Formula	Space group	Functional	Modulus of rigidity [GPa]	E [GPa]	Poisson coefficient	Crystallographic density Dx [g/cm3]	Bulk modulus (K) [GPa]	A^U
Ni4Sn3Sb	Pmm2	r²SCAN	59.0	153	0.30	8.71	127	0.57
Mg3Au2Zn7	R-3m	r²SCAN	44.1	113	0.29	7.78	88.2	0.16
tetragonal LaIr4In2Ge4	No. 121	r²SCAN	62.1	164	0.32	11.2	153	2.3
hexagonal HfFe6Ge4Si2	No. 191	r²SCAN	97.1	241	0.24	8.23	153	0.18